cesium rubidium mercury telluride CsRbHgTe [P4222, no. 93] / DD-r2SCANH / calculated Eg 2.97 eV
Ta5C6 [Cmmm] / GGA-PBEsol / calculated Eg 0.00 eV
potassium aluminum telluride KAlTe2 [P42/m, no. 84] / HSE06 hybrid DFT / calculated Eg 2.72 eV
Ga3PBi2 [P4/mmm, no. 123] / N12 / calculated Eg 0.00 eV
barium strontium oxide BaSrO2 [P-3m1, no. 164] / GGA-PBEsol / calculated Eg 2.62 eV
SnSi7C2 [Cm, no. 8] / GGA-PBEsol / calculated Eg 0.00 eV
sodium zinc bromide Na2ZnBr4 [Cmmm, no. 65] / HSEsol / calculated Eg 4.36 eV
tungsten molybdenum tantalum oxide WMo2TaO8 [P2/m, no. 10], shear strain of +1.12% between the [100] and [001] directions / WC / calculated Eg 0.00 eV
Ge3SeTe2 [Pmmn], -2.4% uniaxial strain along [100] / HSE06 hybrid DFT / calculated Eg 0.31 eV
barium zirconium sulfide Ba2Zr2S5 [P4/mmm, no. 123] / HSE06 hybrid DFT / calculated Eg 0.00 eV
InPd2SnBi [C2/m] / r2SCAN+SOC / calculated Eg 0.00 eV
Mn3CuAl4 [Pmmm], +2.4% biaxial strain in the (001) plane / GGA-PBEsol / calculated Eg 0.00 eV
Zr2Ti2CN3 [R3m, no. 160], +1.2% strain applied along the [0001] axis / r2SCAN meta-GGA / calculated Eg 0.00 eV
AgNCO [R3m, no. 160] / DD-RSH-CAM / calculated Eg 5.27 eV
titanium zirconium ruthenium nitride Ti2ZrRuN4 [P-6m2, no. 187], at 6 GPa / HSE06 hybrid DFT / calculated Eg 0.00 eV
NbIrAgAl intermetallic [P42/mmc, no. 131], same cell size and shape as NbIrCuAl / DFT-LDA / calculated Eg 0.00 eV
TaMoS2Se2, 2D sheet, uniaxial strain of +2% parallel to the shortest primitive vector / r2SCAN meta-GGA / calculated Eg 0.00 eV
C4Br6 [C2/m, no. 12] / TASK / calculated Eg 3.96 eV
Au2In4Sb [I4mm] / OFR2 / calculated Eg 0.00 eV
TiCo intermetallic [Pm-3m, no. 221], -2.4% strain applied along the [111] axis / PBEsol+SOC / calculated Eg 0.00 eV; vs measured: unstrained TiCo (Pm-3m): band gap 0 eV (a metal, no gap)
SrMgYTaO6 [F-43m], on the lattice of BaMgYTaO6 / sX-LDA / calculated Eg 4.36 eV
TeSe2 [C2, no. 5] / r2SCAN+D3(BJ) / calculated Eg 0.82 eV
platinum titanium germanide Pt5TiGe3 [Amm2, no. 38] / GGA-PBEsol / calculated Eg 0.00 eV
La4Tl3 intermetallic [R-3, no. 148] / r2SCAN meta-GGA / calculated Eg 0.00 eV